mBEEF predicts that LuScSe₂ (R3m) has a volume of 21.4 Å³ per atom.

DFT-r2SCAN gives AuInSe₄ (C2/m) a volume of 24.5 Å³ per atom.

TM gives ZrSnO₄ (P2₁/c) a volume of 12.7 Å³ per atom.

SevenNet-0+D3(BJ) (machine-learned potential) gives Ga₄PAsSb₂ (Pmm2) (+0.75% uniaxial strain parallel to [010]) a volume of 24.8 Å³ per atom.

DFT-r2SCAN predicts that Mg3ZnGe8 (R-3m) has a volume of 20.5 Å³ per atom.

DFT (LDA) gives MgTaRh2 (P4/mmm) a volume of 14.9 Å³ per atom.

DFT (LDA) predicts that IrAg₃ (Cmmm) has a volume of 15.4 Å³ per atom.

DFT-HSE06 predicts that Sr₂AuIn₃ (Cm) has a volume of 28.4 Å³ per atom.